DFT results

| formula | theory | remark | thermodynamic energy threshold E_thr at 0 K [eV] |
|---|---|---|---|
| gas-phase ion-pair formation e⁻ + ZnEt(OiPr) → ZnEt⁻ + OiPr⁺ (rearranged) + e⁻ | r2SCAN-D4//ωB97X-D3(BJ) | not checked against measurements | 8.59 |
| gas-phase dissociative ionization e⁻ + SnH2(OMe)2 → SnH(OMe)2⁺ + H + 2 e⁻ | r2SCAN-D4//ωB97X-D3(BJ) | not checked against measurements | 10.32 |
| gas-phase dissociative ionization e⁻ + TaF5(PMe3) → TaF4(PMe3) + F⁺ + 2 e⁻ | r2SCAN-D4//ωB97X-D3(BJ) | not checked against measurements | 23.85 |
| the gas-phase ion-pair formation e⁻ + SiHBr2I → SiHBr2⁺ + I⁻ + e⁻ | B2GP-PLYP-D3(BJ)//ωB97X-D3(BJ) | not checked against measurements | 7.72 |